Calculated properties

According to linear response in r2SCAN, BaNb7O9 (space group P4/mmm) has an electron-phonon coupling λ in r2SCAN of 0.30.

At the linear response in r2SCAN level, NiZnGa (space group P42/mmc) shows an electron-phonon coupling λ in r2SCAN of 0.25.

According to linear response in r2SCAN, Ti3MgN4 (space group Pm-3m, no. 221) has an electron-phonon coupling λ in r2SCAN of 0.50.

At the linear response in r2SCAN level, Zn4Cu4Sr3 (space group Immm, no. 71) shows an electron-phonon coupling λ in r2SCAN of 0.45.

At the linear response in r2SCAN level, ZnCu3Ti (space group Cmcm, no. 63) shows an electron-phonon coupling λ in r2SCAN of 0.18.

According to linear response in r2SCAN, Re2YSiC (space group Pnma, no. 62) has an electron-phonon coupling λ in r2SCAN of 0.32.

At the linear response in r2SCAN level, ThSbTe (space group P4/nmm, no. 129) shows an electron-phonon coupling λ in r2SCAN of 0.37.

At the linear response in r2SCAN level, ScIn2S4 (space group R-3m) shows an electron-phonon coupling λ in r2SCAN of 1.12.

At the linear response in r2SCAN level, ScNiIn (space group Pmma) shows an electron-phonon coupling λ in r2SCAN of 0.54.

At the linear response in r2SCAN level, Zr8C4O3 (space group R-3m, no. 166) shows an electron-phonon coupling λ in r2SCAN of 0.39.

At the linear response in r2SCAN level, Sc6GeS3 (space group C2/m, no. 12) shows an electron-phonon coupling λ in r2SCAN of 0.32.

According to linear response in r2SCAN, RuMg2Si2 (space group C2/m, no. 12) has an electron-phonon coupling λ in r2SCAN of 0.37.